{"compound": "Pt-Al compound PtAl", "space_group": "P2_13, No. 198", "system": "one excess Al atom, kick-out configuration on an Pt site", "method": "LAK + defect scattering theory", "remark": "not checked against measurements; only the initial slope, as a whole at.% may add far less; may not be converged with the cell's size; a host atom left its site as it relaxed", "dilute-limit defect resistivity per at.% [μΩ cm per at.%]": 71.1}
{"compound": "Ti5Si3", "space_group": "P63/mcm", "system": "added Ti atom, having taken the site of one Si, which it pushed off", "method": "LAK + defect scattering theory", "remark": "not checked against measurements; only the initial slope, as a whole at.% may add far less; less reliable, as a host atom has left its site", "Δρ0,avg/c in the dilute limit [μΩ cm per at.%]": 121}
{"compound": "vanadium disilicide (VSi2)", "space_group": "P6_222, No. 180", "system": "P on Si's site near Si on V's site", "method": "RPBE + defect scattering theory", "remark": "not checked against measurements; only the initial slope, as a whole at.% may add far less", "Δρ0,avg/c in the dilute limit [μΩ cm per at.%]": 63.1}
{"compound": "Cu-Al compound CuAl", "space_group": "C2/m, No. 12", "system": "N at a vacancy of Cu near Cu on Al's site, replacing one 4i Al atom whose nearest neighbor is Cu at 2.50 Å, cell with β = 125°", "method": "RPBE + defect scattering theory", "remark": "not checked against measurements", "Δρ0,avg/c in the dilute limit [μΩ cm per at.%]": 24.7}
{"compound": "hafnium monosilicide (HfSi)", "space_group": "Pnma, No. 62", "system": "pair made of a C interstitial and a Hf vacancy defect", "method": "PBEsol + defect scattering theory", "remark": "not checked against measurements; only the initial slope, as a whole at.% may add far less; spin-orbit coupling would change it; another form may be the real one", "Δρ0,avg/c in the dilute limit [μΩ cm per at.%]": 128}
{"compound": "osmium monosilicide (OsSi)", "space_group": "Pm-3m, No. 221", "system": "rearranged defect originating from N_Os", "method": "r2SCAN + defect scattering theory", "remark": "not checked against measurements; a host atom left its site as it relaxed; spin-orbit coupling would change it; another form has nearly the same energy", "dilute-limit defect resistivity per at.% [μΩ cm per at.%]": 27.2}
{"compound": "Al-Hf compound Al3Hf", "space_group": "I4/mmm, No. 139", "system": "one excess Cl atom, on the Al sublattice, displacing the host Al, D0_22 type", "method": "PBEsol + defect scattering theory", "remark": "not checked against measurements; less reliable, as a host atom has left its site", "Δρ0,avg/c in the dilute limit [μΩ cm per at.%]": 31.4}
{"compound": "copper dialuminide (CuAl2)", "space_group": "I4/mcm, No. 140", "system": "pair made of a F interstitial and an Al vacancy defect", "method": "r2SCAN + defect scattering theory", "remark": "not checked against measurements", "Δρ0,avg/c in the dilute limit [μΩ cm per at.%]": 11.9, "dilute-limit defect resistivity per at.% for current along a [μΩ cm per at.%]": 13.1, "dilute-limit defect resistivity per at.% for current along c [μΩ cm per at.%]": 9.70}